Simulation summary

formula  symmetry  case  theory  remark  result
ScTaO4  Pmn21  -  r2SCAN+rVV10  -  calculated direct gap E$_g$,dir 4.775 eV
AgCa$_2$In  -  (100) thin film, ≈10-Å-thick layer, film plane {110} in the underlying cubic frame, outermost Ca exchanged for La  AM05  doubtful  density of states within about 0.2 eV of the Fermi energy 0.741 states/eV per atom
PbSe$_2$Sn  R3m, rhombohedral  ultrathin sheet, N = 4 layers  r2SCAN+rVV10  doubtful  work function 5.50 eV
Ni$_2$PtW(100)  I$\bar{4}$m2, tetragonal  slab thickness = 5.5 Å  vdW-DF3-opt1  -  work function 5.23 eV
Al$_4$InP$_2$Sb$_3$  Imm2, orthorhombic  -  PET-OMat-S (machine-learned potential)  -  K$_0$ 56 GPa
Ba2Pt3  Cmce  -  HSE  doubtful: it includes the strain energy of another functional's geometry  E$_f$ -0.90 eV per atom
CsRbNiCl5  Imm2  -  PET-OMat-S (machine-learned potential)  -  mean atomic volume 32.9 A^3/atom
Au$_3$V(001)  P4/nmm, tetragonal  slab thickness = 13.3 Å  GGA-PBEsol  -  calculated band gap 0.00 eV